1. In<sub>2</sub>O<sub>3</sub> (amorphous), In atom (bonded to 5 O and 1 H; to 6 O without the defect; 2.04 Å from the defect) at interstitial H (charge -1; as H on metal; nearest metals In at 1.9 Å, In at 2.0 Å, In at 2.8 Å, In at 3.0 Å and In at 3.3 Å): r²SCAN (remark: not checked against measurements; a learned potential made the glass; usually not the lowest form at this charge; without the cell's charged background, about 0.2 eV higher per unit of positive charge; with the core hole its sign may differ) initial-state In 1s binding-energy shift (relative to its element's mean in the defect-free film) -0.16 eV, initial-state In 1s binding-energy shift (relative to the same atom without the defect) 0.08 eV
2. amorphous In-Ga oxide (In:Ga = 2:1), In atom (bonded to 7 O; 3.54 Å from the defect) at interstitial H (charge -1; as H on metal; nearest metals In at 2.0 Å, In at 2.0 Å, Ga at 3.0 Å, Ga at 3.2 Å and In at 3.5 Å): r²SCAN (remark: not checked against measurements; a learned potential made the glass; usually not the lowest form at this charge; includes a lasting rearrangement of the glass; without the cell's charged background, about 0.2 eV higher per unit of positive charge; with the core hole its sign may differ) initial-state In 1s binding-energy shift (relative to its element's mean in the defect-free film) -0.05 eV, initial-state In 1s binding-energy shift (relative to the same atom without the defect) 0.02 eV
3. amorphous indium gallium zinc oxide with an atomic ratio of In:Ga:Zn = 2:1:3, In atom (bonded to 6 O; 3.21 Å from the defect) at interstitial H (charge -1; as H on metal; nearest metals Zn at 1.6 Å, Zn at 1.7 Å, Zn at 2.8 Å, Zn at 2.8 Å and Ga at 3.0 Å): r²SCAN (remark: not checked against measurements; a learned potential made the glass; usually not the lowest form at this charge; without the cell's charged background, about 0.2 eV higher per unit of positive charge; with the core hole its sign may differ) initial-state In 1s binding-energy shift (relative to its element's mean in the defect-free film) -0.28 eV, initial-state In 1s binding-energy shift (relative to the same atom without the defect) 0.02 eV
4. amorphous indium gallium zinc oxide with an atomic ratio of In:Ga:Zn = 3:2:1, In atom (bonded to 6 O; 3.95 Å from the defect) at an O vacancy holding one H (charge -1; as H on metal; the missing O was bonded to 2 In, 1 Ga and 1 Zn; nearest metals Zn at 1.8 Å, Ga at 2.0 Å, In at 2.2 Å, In at 2.6 Å and In at 3.3 Å): r²SCAN (remark: not checked against measurements; a learned potential made the glass; it may ionize in a larger cell; metals trap two of the electrons, and in HSE06 such forms are almost never as stable as charge +1; includes a lasting rearrangement of the glass; without the cell's charged background, about 0.2 eV higher per unit of positive charge; with the core hole its sign may differ) initial-state In 1s binding-energy shift (relative to its element's mean in the defect-free film) 0.05 eV, initial-state In 1s binding-energy shift (relative to the same atom without the defect) 0.03 eV
5. amorphous indium gallium zinc oxide with an atomic ratio of In:Ga:Zn = 10:1:1, In atom (bonded to 6 O; 3.80 Å from the defect) at an O vacancy holding one H (charge +1; as H on metal; the missing O was bonded to 4 In; nearest metals In at 2.1 Å, In at 2.1 Å, In at 2.5 Å, In at 2.9 Å and Zn at 3.7 Å): r²SCAN (remark: not checked against measurements; a learned potential made the glass; without the cell's charged background, about 0.2 eV higher per unit of positive charge; with the core hole its sign may differ) initial-state In 1s binding-energy shift (relative to its element's mean in the defect-free film) -0.06 eV, initial-state In 1s binding-energy shift (relative to the same atom without the defect) 0.07 eV
6. a-InZnO (In:Zn = 5:1), In atom (bonded to 6 O; 2.44 Å from the defect) at interstitial H (charge +1; as a hydroxyl; nearest metals Zn at 2.3 Å, In at 2.4 Å, In at 2.4 Å, In at 2.6 Å and In at 3.7 Å): r²SCAN (remark: not checked against measurements; a learned potential made the glass; without the cell's charged background, about 0.2 eV higher per unit of positive charge; with the core hole its sign may differ) initial-state In 1s binding-energy shift (relative to its element's mean in the defect-free film) -0.05 eV, initial-state In 1s binding-energy shift (relative to the same atom without the defect) 0.33 eV